DFT results

Within rev-vdW-DF2, the reaction Mo(HF)(NH)F3* → Mo(NH)F3* + HF* on Mo/N-terminated β-Mo2N(001) is found to have a breaking Mo-F bond distance at the TS of 3.25 Å, a TS imaginary mode frequency with a frozen slab (absolute value) of 33 cm⁻¹, a total net Bader charge of the adsorbed species in the TS geometry of -1.38 e and a ZPE(TS) − ZPE(reactant state) of 0.00 eV. Within rev-vdW-DF2, the reaction MoF5* + Si* → MoF4* + SiF* on Mo(110) is found to have a breaking Mo-F bond distance at the TS of 2.19 Å, a length of the forming F-Si bond in the transition state of 1.91 Å, a TS imaginary mode frequency with a frozen slab (absolute value) of 99 cm⁻¹, a total net Bader charge of the adsorbed species in the TS geometry of -1.47 e and a ZPE(TS) − ZPE(reactant state) of -0.03 eV. the reaction MoF6* → MoF5* + F* on Si-terminated hexagonal MoSi2(10-11) was studied in rev-vdW-DF2 (remark: the surface itself rearranges), where its breaking Mo-F bond distance at the TS equals 2.96 Å, its TS imaginary mode frequency with a frozen slab (absolute value) equals 46 cm⁻¹, its total net Bader charge of the adsorbed species in the TS geometry equals -2.32 e and its ZPE(TS) − ZPE(reactant state) equals 0.01 eV.